PBEsol on HSE06 geometries gives Ba on Hf's site next to Nb on Hf's site in monoclinic HfO2 (space group P21/c) (charge 0, spin 1/2, about C1 symmetry, nucleus: Hf with 7 O at 2.00 to 2.77 Å, 2.77 Å from the atom with the most spin) (remark: this charge is never the stable one; the isotropic part lacks core polarization) a ¹⁷⁷Hf isotropic hyperfine parameter a$_{iso}$ of -11.8 MHz and a ¹⁷⁷Hf dipolar HFC A$_{dip}$ (A∥ = A$_{iso}$ + 2A_dip) of 0.03 MHz.